First-principles data

r2SCAN molecular dynamics run on Si0.5Ge0.5(100)-(2×1), with one H on each dimer atom, then modified (added O: 6.5 per nm²), recoil ejection of SiO from the surface, kick along the outward normal to the group SiO as a whole with ligands that it shared with its neighbours, which has 1 Si-Ge, 2 Si-O and 1 O-Si bonds to the surface and whose Si lies 2.45 Å below the highest atom, 1.22 nm² cell at 0 K, one trajectory after a recoil of 17.73 eV finished: restoring force on SiO at 6.22 fs = 8.20 eV/Å, restoring force on SiO at 13.17 fs = 8.42 eV/Å, restoring force on SiO at 21.6 fs = 6.47 eV/Å, restoring force on SiO at 32.1 fs = 4.22 eV/Å, restoring force on SiO at 44.1 fs = 2.11 eV/Å, restoring force on SiO at 61.56 fs = 1.28 eV/Å